DFT results

Al8Se5S3 [Pm], +2.4% biaxial strain in the (001) plane; PBE+D3 (remark: doubtful); mean electron effective mass 0.46 electron masses
WSnS4 [P-6m2]; r2SCAN+rVV10; volume 20.1 Å³ per atom
hexagonal diamond tin; vdW-DF-cx; bulk modulus 41 GPa [expt.: Sn (I41/amd): bulk modulus 53 GPa]
alpha-bismuth selenide; GFN1-xTB (tight binding); shear modulus (Hill average) 17.04 GPa; Young's modulus (Hill average) 45.34 GPa; elastic constant C11 83.21 GPa; elastic constant C12 33.77 GPa; elastic constant C13 32.73 GPa; elastic constant C33 50.21 GPa [expt.: Bi2Se3 (R-3m): Young's modulus 70 GPa (360 nm film on c-plane sapphire, nanoindentation)]